First-principles data

[r2SCAN with HSE06 band edges] IGZO (space group No. 160), Fe atom occupying a Ga lattice site, optimal growth conditions for doping, Fe at -2.59 eV and Ga at -3.76 eV on a chemical-potential scale where the pure elements are 0 (remark: not checked against measurements): formation energy at the VBM for charge state +1 = -1.30 eV, formation energy at the VBM for charge state 0 = 0.06 eV, defect formation energy with EF halfway between the VBM and CBM = 0.06 eV
[r2SCAN+rVV10 with HSE06 band edges] indium monoarsenide, Bi atom occupying an As lattice site, optimal growth conditions for doping, Bi at 0 eV and As at -0.64 eV on a chemical-potential scale where the pure elements are 0 (remark: not checked against measurements): formation energy at the VBM for charge state 0 = 0.33 eV, defect formation energy with EF halfway between the VBM and CBM = 0.33 eV
[r2SCAN with HSE06 band edges] Al7BN8 (space group No. 8), As at an interstitial site, ordered phase of the alloy, optimal growth conditions for incorporation, As chemical potential 0 eV relative to its elemental reference (remark: a lower state may be missing; not checked against measurements): formation energy at the VBM for charge state +2 = 0.64 eV, formation energy at the VBM for charge state +1 = 3.16 eV, formation energy at the VBM for charge state 0 = 6.16 eV, formation energy at the VBM for charge state -1 = 9.42 eV, formation energy at the VBM for charge state -2 = 13.80 eV, formation energy at the VBM for charge state -3 = 18.78 eV
[r2SCAN with HSE06 band edges] germanium, F at a substitutional site, optimal growth conditions for doping, F at -3.29 eV and Ge at 0 eV on a chemical-potential scale where the pure elements are 0 (remark: an unsure finite-size correction; not converged with the cell's size; not checked against measurements): formation energy at the VBM for charge state -1 = 3.42 eV, formation energy at the VBM for charge state -2 = 4.07 eV
[r2SCAN+rVV10 with HSE06 band edges] romarchite (tin(II) oxide), As atom occupying a Sn lattice site, optimal growth conditions for doping, As at -0.2 eV and Sn at 0 eV on a chemical-potential scale where the pure elements are 0 (remark: an unsure finite-size correction; not checked against measurements): formation energy at the VBM for charge state +1 = 1.82 eV, defect formation energy with EF halfway between the VBM and CBM = 1.96 eV
[r2SCAN with HSE06 band edges] MgAl2O4 spinel (space group Fd-3m), interstitial Cl, in the growth that favours it most, with chemical potentials relative to the elements of -1.2 eV for Cl (remark: a lower state may be missing; not converged with the cell's size; an unsure finite-size correction; not checked against measurements): formation energy at the VBM for charge state +3 = 3.08 eV
[r2SCAN+rVV10 with HSE06 band edges + a hydrogenic model with r2SCAN's band mass] ordered In0.75Al0.25As (space group No. 215), Zr atom occupying an Al lattice site, atomically ordered alloy, growth limit most favourable to defect formation, zirconium and aluminum chemical potentials of -2 and -0.49 eV, respectively, measured from the elements (remark: not checked against measurements): formation energy at the VBM for charge state 0 = 2.00 eV
[r2SCAN with HSE06 band edges] HfO2 (space group Pca21), Au on Hf's site, in the growth that favours it most, with chemical potentials relative to the elements of 0 eV for Au and -9.15 eV for Hf (remark: not checked against measurements): formation energy at the VBM for charge state +1 = 2.35 eV, formation energy at the VBM for charge state 0 = 3.67 eV, formation energy at the VBM for charge state -1 = 5.34 eV, formation energy at the VBM for charge state -2 = 8.32 eV, formation energy at the VBM for charge state -3 = 11.77 eV, defect formation energy with EF halfway between the VBM and CBM = 2.23 eV
[DFT-HSE06] aluminium nitride, Ta at an interstitial site, using elemental reference phases for the atomic chemical potentials (remark: a lower state may be missing; an unsure finite-size correction; a hybrid suits this metal reservoir poorly; not checked against measurements): formation energy at the VBM for charge state +5 = -1.93 eV
[DFT-HSE06] B-diniobium pentoxide (space group No. 15), Mo at an interstitial site, using elemental reference phases for the atomic chemical potentials (remark: a lower state may be missing; a hybrid suits this metal reservoir poorly; not checked against measurements): formation energy at the VBM for charge state +3 = -8.88 eV, formation energy at the VBM for charge state +1 = -2.48 eV, formation energy at the VBM for charge state 0 = 1.07 eV
[r2SCAN+rVV10 with HSE06 band edges] indium monoantimonide, P atom occupying a Sb lattice site, optimal growth conditions for doping, P at -0.7 eV and Sb at -0.41 eV on a chemical-potential scale where the pure elements are 0 (remark: an unsure finite-size correction; not checked against measurements): formation energy at the VBM for charge state 0 = 0.28 eV, defect formation energy with EF halfway between the VBM and CBM = 0.28 eV
[r2SCAN+rVV10 with HSE06 band edges] ordered InAs0.25P0.75 (space group No. 215), C at an interstitial site, ordered phase of the alloy, optimal growth conditions for incorporation, C chemical potential 0 eV relative to its elemental reference (remark: a lower state may be missing; an unsure finite-size correction; not checked against measurements): formation energy at the VBM for charge state +4 = 4.14 eV
[r2SCAN with HSE06 band edges + a polaron self-interaction correction] boron nitride (space group No. 216), C atom occupying a N lattice site, optimal growth conditions for doping, C at 0 eV and N at -2.47 eV on a chemical-potential scale where the pure elements are 0 (remark: not checked against measurements): formation energy at the VBM for charge state 0 = 2.32 eV
[r2SCAN+rVV10 with HSE06 band edges] rhombohedral moly disulfide, In atom occupying a Mo lattice site, optimal growth conditions for doping, In at -1.93 eV and Mo at -2.97 eV on a chemical-potential scale where the pure elements are 0 (remark: not converged with the cell's size; not checked against measurements): formation energy at the VBM for charge state +1 = 4.26 eV
[r2SCAN with HSE06 band edges + a polaron self-interaction correction] rhombohedral BaTiO3 (space group R3m), Ge on Ti's site, in the growth that favours it most, with chemical potentials relative to the elements of 0 eV for Ge and -4.55 eV for Ti (remark: not checked against measurements): formation energy at the VBM for charge state +1 = 0.21 eV
[r2SCAN with HSE06 band edges + a polaron self-interaction correction] rutile tin(IV) oxide (space group No. 136), Be atom occupying a Sn lattice site, optimal growth conditions for doping, Be at -4.85 eV and Sn at -3.41 eV on a chemical-potential scale where the pure elements are 0 (remark: not checked against measurements): formation energy at the VBM for charge state -1 = 6.83 eV
[r2SCAN with HSE06 band edges] wurtzite beryllium monoxide, Mo at an interstitial site, under the most favourable growth conditions for the dopant, Δμ_Mo = 0 eV relative to the elemental phase (remark: a lower state may be missing; an unsure finite-size correction; the guest may have taken a host atom's site; not checked against measurements): formation energy at the VBM for charge state +5 = -2.86 eV, formation energy at the VBM for charge state +4 = -2.11 eV
[r2SCAN with HSE06 band edges + a polaron self-interaction correction] B-ditantalum pentoxide, Ca atom occupying a Ta lattice site, optimal growth conditions for doping, Ca at -7.07 eV and Ta at -8.07 eV on a chemical-potential scale where the pure elements are 0 (remark: not checked against measurements): formation energy at the VBM for charge state -2 = 9.08 eV
[r2SCAN with HSE06 band edges] YAG (Y3Al5O12) (space group Ia-3d), interstitial Cl, in the growth that favours it most, with chemical potentials relative to the elements of -1.2 eV for Cl (remark: a lower state may be missing; not checked against measurements): formation energy at the VBM for charge state +1 = 3.98 eV
[r2SCAN with HSE06 band edges] gallium monophosphide, Co at an interstitial site, under the most favourable growth conditions for the dopant, Δμ_Co = -0.28 eV relative to the elemental phase (remark: a lower state may be missing; not checked against measurements): formation energy at the VBM for charge state +1 = 1.28 eV, formation energy at the VBM for charge state 0 = 2.67 eV, formation energy at the VBM for charge state -1 = 4.35 eV, defect formation energy with EF halfway between the VBM and CBM = 2.41 eV
[r2SCAN with HSE06 band edges] ordered Hf0.5Zr0.5O2 (space group No. 65), Ta atom occupying a Hf lattice site, optimal growth conditions for doping, Ta at -0.09 eV and Hf at -2.83 eV on a chemical-potential scale where the pure elements are 0 (remark: the host itself is unstable; the chemical potentials are unsure; not checked against measurements): formation energy at the VBM for charge state +1 = -3.99 eV, formation energy at the VBM for charge state 0 = 0.45 eV, formation energy at the VBM for charge state -1 = 5.37 eV, formation energy at the VBM for charge state -2 = 10.27 eV, formation energy at the VBM for charge state -3 = 15.26 eV, defect formation energy with EF halfway between the VBM and CBM = -1.35 eV
[r2SCAN with HSE06 band edges] 4H-carborundum, F at an interstitial site, under the most favourable growth conditions for the dopant, Δμ_F = -4.09 eV relative to the elemental phase (remark: a lower state may be missing; not checked against measurements): formation energy at the VBM for charge state +1 = 4.78 eV, formation energy at the VBM for charge state -1 = 6.75 eV, defect formation energy with EF halfway between the VBM and CBM = 5.19 eV
[r2SCAN+rVV10 with HSE06 band edges] alpha-GeSe (space group Pnma), P on Se's site, in the growth that favours it most, with chemical potentials relative to the elements of -0.06 eV for P and -0.45 eV for Se (remark: not checked against measurements): formation energy at the VBM for charge state +1 = 1.35 eV, formation energy at the VBM for charge state -1 = 1.13 eV, defect formation energy with EF halfway between the VBM and CBM = 0.45 eV
[r2SCAN with HSE06 band edges] ScAl7N8 (space group Cm), Ni on Al's site, an ordered alloy, on the 2a site with 4 N neighbours at a mean 1.91 Å, in the growth that favours it most, with chemical potentials relative to the elements of 0 eV for Ni and -2.23 eV for Al (remark: the host itself is unstable; the chemical potentials are unsure; the defect may not keep this charge in a larger cell; an unsure finite-size correction; not checked against measurements): formation energy at the VBM for charge state +4 = 1.68 eV
[r2SCAN+rVV10 with HSE06 band edges] 2H-WSe2 (space group P63/mmc), La on W's site, in the growth that favours it most, with chemical potentials relative to the elements of -5.51 eV for La and -1.24 eV for W (remark: not converged with the cell's size; not checked against measurements): formation energy at the VBM for charge state 0 = 5.22 eV, formation energy at the VBM for charge state -2 = 6.55 eV
[r2SCAN with HSE06 band edges] Si2ON2 (space group Cmc21), Sb on Si's site, in the growth that favours it most, with chemical potentials relative to the elements of 0 eV for Sb and -1.69 eV for Si (remark: not converged with the cell's size; not checked against measurements): formation energy at the VBM for charge state +1 = 2.14 eV, formation energy at the VBM for charge state -1 = 8.53 eV, formation energy at the VBM for charge state -2 = 14.30 eV
[DFT-HSE06] sapphire (aluminum(III) oxide), Ta at an interstitial site, using elemental reference phases for the atomic chemical potentials (remark: a lower state may be missing; the guest may have taken a host atom's site; an unsure finite-size correction; a hybrid suits this metal reservoir poorly; not checked against measurements): formation energy at the VBM for charge state +5 = -11.23 eV
[r2SCAN+rVV10 with HSE06 band edges] tellurium-I, As at a substitutional site, optimal growth conditions for doping, As at -0.01 eV and Te at 0 eV on a chemical-potential scale where the pure elements are 0 (remark: an unsure finite-size correction; not checked against measurements): formation energy at the VBM for charge state -1 = 0.70 eV, defect formation energy with EF halfway between the VBM and CBM = 0.39 eV
[r2SCAN with HSE06 band edges] cubic Y2O3 (space group Ia-3), interstitial W, in the growth that favours it most, with chemical potentials relative to the elements of 0 eV for W (remark: a lower state may be missing; an unsure finite-size correction; not checked against measurements): formation energy at the VBM for charge state +6 = -9.39 eV, formation energy at the VBM for charge state +5 = -7.89 eV, formation energy at the VBM for charge state +4 = -6.03 eV, formation energy at the VBM for charge state +3 = -4.12 eV, defect formation energy with EF halfway between the VBM and CBM = 4.36 eV
[r2SCAN with HSE06 band edges] dizinc stannate (space group No. 91), Bi atom occupying a Sn lattice site, optimal growth conditions for doping, Bi at -1.73 eV and Sn at -3.41 eV on a chemical-potential scale where the pure elements are 0 (remark: not checked against measurements): formation energy at the VBM for charge state +1 = -0.82 eV, formation energy at the VBM for charge state 0 = 1.46 eV, formation energy at the VBM for charge state -1 = 4.01 eV, defect formation energy with EF halfway between the VBM and CBM = 0.82 eV
[r2SCAN with HSE06 band edges] rutile titanium(IV) oxide (space group No. 136), P atom occupying an O lattice site, optimal growth conditions for doping, P at -0.02 eV and O at -3.67 eV on a chemical-potential scale where the pure elements are 0 (remark: not checked against measurements): formation energy at the VBM for charge state +5 = -12.57 eV, formation energy at the VBM for charge state +1 = 0.64 eV, formation energy at the VBM for charge state 0 = 3.60 eV, formation energy at the VBM for charge state -1 = 5.96 eV
[r2SCAN+rVV10 with HSE06 band edges] 2H-tungsten(IV) sulfide, Co atom occupying a W lattice site, optimal growth conditions for doping, Co at -0.9 eV and W at -2.08 eV on a chemical-potential scale where the pure elements are 0 (remark: not checked against measurements): formation energy at the VBM for charge state +1 = 2.76 eV, formation energy at the VBM for charge state 0 = 2.81 eV, formation energy at the VBM for charge state -1 = 3.54 eV, formation energy at the VBM for charge state -2 = 4.50 eV, formation energy at the VBM for charge state -3 = 6.47 eV, defect formation energy with EF halfway between the VBM and CBM = 2.75 eV